Computed values

hybrid DFT (HSE06) gives Ni2TiO4 (Fd-3m) a calculated E_g of 4.00 eV.

r2SCAN+rVV10 gives SrZn2As2 (P-3m1) a calculated E_g (direct) of 0.74 eV.

DD-r2SCANH with spin-orbit coupling predicts that CsCu3S2 (P-3m1, No. 164) has a calculated E_g of 3.18 eV.

DFT (r2SCAN) gives Ca3Mo2O7 (Cmc2_1, No. 36) a net spin moment of 0.00 μB per atom.

DFT (r2SCAN) gives GdNiGa3Ge (I4mm, No. 107) a V/N of 17.5 Å³/atom.

hybrid DFT (HSE06) gives MgIrF6 (R-3, No. 148) a calculated E_g (direct) of 2.19 eV.

r2SCAN+rVV10 gives InSn2I5 (I4/mcm, No. 140) a heat of formation of -0.51 eV per atom.

DFT (r2SCAN) predicts that a MgCu2-type BaPd2(111) slab has a surface formation energy of 0.83 J m⁻².

DFT (r2SCAN) gives an ordered Ba0.8Sr0.2ZrO3(01-12) slab (R-3m, No. 166) a surface formation energy of 1.31 J m⁻².

hybrid DFT (HSE06) predicts that SrSn3Se4 (R-3m) has a calculated E_g (direct) of 0.46 eV and a calculated SOC-corrected band gap of 0.40 eV.

hybrid DFT (HSE06) gives double perovskite strontium aluminum niobate a calculated E_g of 4.53 eV.

RPBE predicts that a HoFeAl(011) slab (Amm2, No. 38) has a C adsorption energy (RPBE) of 1.01 eV.

r2SCAN+rVV10 gives silicon(IV) oxide (I-42d, No. 122) an electron effective mass of 0.54 m_0. In the lab, SiO2 (amorphous) shows an electron mass of 0.5 m_e (film, tunnelling effective mass, thermally grown thin oxide, Fowler-Nordheim tunnelling).

DFT (r2SCAN) gives LaY15Au16 (Fm-3m) a G of 33 GPa and a modulus of elasticity of 89 GPa.

band alignment in G0W0 (on r2SCAN's bands) gives a Cs2PdBi2(010) slab (Cmcm, No. 63) (remark: about 0.3 eV less on a face of like energy) an E_CBM − E(H⁺/H₂) at pH 7 (G0W0, vacuum energy scale) of 2.18 eV.

DFT (r2SCAN) gives Sr3Ga2O6 (I4/mmm, No. 139) an optical dielectric constant calculated with r2SCAN of 3.80.

vdW-DF3-opt2 gives ordered Zr0.5Ti0.5Te2 (P2/m, No. 10) a crystal density of 6.44 g/cm^3, an energy above the convex hull of competing phases of 12 meV atom⁻¹ and an electronic density of states at the Fermi level N(E_F) of 0.43 per eV per atom.

DFT (r2SCAN) predicts that a Ta4FeSi(211) slab (P4/mcc, No. 124) (remark: on (211), with the saddle 0.93 eV below the gas) has a r2SCAN H2O(g) dissociative chemisorption barrier of 0.00 eV.

DFT (r2SCAN) predicts that Zn3FeSn4P16O48 (P2, No. 3) has a bulk elastic modulus of 22 GPa.

r2SCAN+U+rVV10 gives Ni4TiGeO8 (F-43m, No. 216) a max. atomic moment of 1.69 μ_B, a magnetic polarization J of 0.00 T and a magnetic energy difference ΔE = E_other − E_FM (lowest-energy other order) of -2 meV per magnetic atom.

r2SCANh gives Cu24P7NSe16S16 (Cm, No. 8) a V/N of 18.5 Å³/atom.

an estimate of Ce³⁺'s light (r2SCAN+U ΔSCF and a learned potential's force constants) predicts that HeCa3Al2O6 (I4/mmm, No. 139) has a predicted Stokes shift ΔS of the Ce³⁺ activator of 0.56 eV and an estimated FWHM of each of the two Ce³⁺ emission bands at 300 K of 308 meV.

DD-RSH-CAM with spin-orbit coupling predicts that La2Zn2O5 (Pnma) has a calculated E_g of 4.72 eV.

DFT (r2SCAN) gives YMoN2 (C2/m) a mean surface energy of the equilibrium morphology of 1.07 J m⁻², a largest {hkl} Wulff area fraction of 66 %, a Wulff shape flatness of 1.017, an elongation of the Wulff shape of 1.01, a sphericity (Wulff construction) of 0.81 and an energy of formation of a 5 nm nanocrystal of -1.020 eV per atom.